DFT results

[DFT-r2SCAN] CaIr2GaGe (space group P4/nmm, #129): calculated band gap with spin-orbit coupling = 0.00 eV
[DFT-HSE06] indium bismuthide (InBi) (space group Immm, #71): calculated band gap with spin-orbit coupling = 0.00 eV
[DFT-HSE06] CaLaAuSn (space group F-43m, #216): calculated band gap with spin-orbit coupling = 0.00 eV
[DFT-HSE06] β-PbO2 (space group P42/mnm): calculated band gap with spin-orbit coupling = 0.05 eV; vs expt.: optical gap = 1.7 eV (β)
[DFT-r2SCAN] Y2IrPtIn4 (space group Amm2, #38): calculated band gap with spin-orbit coupling = 0.00 eV
[DFT-HSE06] K4MgCdSn2 (space group P-6m2): calculated band gap with spin-orbit coupling = 0.10 eV
[DFT-r2SCAN] Y3PdAl3Sn2 (space group P-62m, #189): calculated band gap with spin-orbit coupling = 0.00 eV
[r2SCAN+rVV10] RbTl2CuCl5 (space group I4/mcm, #140): calculated band gap with spin-orbit coupling = 0.00 eV
[DFT-r2SCAN] Pd5Cu6Au (space group Immm, #71): calculated band gap with spin-orbit coupling = 0.00 eV
[DFT-r2SCAN] Pd3InSn2 (space group P21/m): calculated band gap with spin-orbit coupling = 0.00 eV
[DFT-HSE06] NiAs-type zirconium monotelluride: calculated band gap with spin-orbit coupling = 0.00 eV
[r2SCAN+rVV10] SnTaS3 (space group Pnma, #62): calculated band gap with spin-orbit coupling = 0.00 eV
[DFT-r2SCAN] Hf4GeP7 (space group Pm, #6): calculated band gap with spin-orbit coupling = 0.00 eV
[DFT-r2SCAN] SrIr2Ga5 (space group Immm): calculated band gap with spin-orbit coupling = 0.00 eV
[DFT-HSE06] Ca10Bi4O3 (space group I4/mmm): calculated band gap with spin-orbit coupling = 0.00 eV
[DFT-r2SCAN] Zr5SiSb3 (space group P6_3/mcm, #193): calculated band gap with spin-orbit coupling = 0.00 eV